Simulation summary

crystal & system & method & remark & thermodynamically stable charge state with E$_F$ at the 4H-SiC valence band maximum [e] & equilibrium defect charge with E$_F$ aligned to the bottom of the conduction band of 4H-SiC [e] \\
\hline
Si_C defect near the polar-face SiO$_2$/4H-SiC interface & SiO$_2$ on C-face 4H-SiC(000-1), interface 2, 3.0 Å deep in the 4H-SiC, site with 4 Si neighbours & HISS & one site in one model; shallow levels aren't counted; includes a wider rearrangement of the stack & 2 & -2 \\